Simulation summary

| Formula | Space group | System | Method | Remark | Result |
|---|---|---|---|---|---|
| titanium(III) nitride (TiN) | Fm-3m | point defect C_{i}, non-ground-state site, C occupying an N site and displacing its N, CN 1 (N), host N off lattice sites, d = 0.44 Å to nearest ideal N site | r2SCAN+rVV10 on rescaled r2SCAN geometries | not checked against measurements | energy relative to r2SCAN's most stable site (C next to 1 N, host N displaced off the lattice sites), without zero-point energy 0.16 eV |
| TaN | P-62m | interstitial C, another low site, C takes a site of N and pushes that atom out, C next to 5 Ta, host N displaced off the lattice sites, 0.02 Å from the nearest ideal N site, displaced host atom 3.9 Å away | r2SCAN+rVV10 on rescaled r2SCAN geometries | not checked against measurements; the lowest interstitial has a host atom off its site, which may take a high barrier to reach | site energy relative to the r2SCAN minimum, C surrounded by 5 Ta with displaced host N, ZPE-uncorrected 0.04 eV |